Simulation summary

Be2P3O6F7 in No. 155 | DD-r2SCANH | bandgap difference (lowest direct − fundamental, DD-r2SCANH): 0.00 eV
Ba2TiSnS6 in P-3m1 | r2SCAN+rVV10 | total magnetic moment per atom: 0.00 μ_B/atom
Ta4C2N in P-3m1, no spin | r²SCAN | ρ: 14.94 g/cm3 | cohesive energy of the solid: 8.22 eV atom⁻¹ | density of states at the Fermi level: 0.437 per eV per atom
Al8V5O20(PO4)3 in No. 1 | r2SCAN+U | V/N: 17.1 A^3/atom
ScZrN2 in R-3m | r²SCAN | V/N: 11.7 A^3/atom
BaCaGa4O8 in No. 44 | PBE | formation energy: -2.22 eV atom⁻¹
TlIn3Te6 in No. 6 | r²SCAN | total magnetic moment per atom: 0.00 μ_B/atom
La2MoO6 in No. 121 | r2SCAN+rVV10 | total magnetic moment per atom: 0.00 μ_B/atom
KRuSe2 in No. 15 | r²SCAN | maximum local moment m_max: 1.00 μ_B | Js: 0.00 T | Fermi-level spin polarization magnitude: 0.0 % | energetic preference for ferromagnetism over the lowest-lying alternative ordering: -16 meV per magnetic atom
TiMo6Mn in I4/mmm | r²SCAN | formation energy: 0.00 eV atom⁻¹
MnF3 in C2/c | r2SCAN+U | maximum local moment m_max: 3.30 μ_B | energetic preference for ferromagnetism over the lowest-lying alternative ordering: 8 meV per magnetic atom; vs measured: ordered moment 4 μB (monoclinic, for Mn, 4.2 K)
Mn4Ni3Cu3Si2 in No. 187 | r²SCAN | formation energy: -0.32 eV atom⁻¹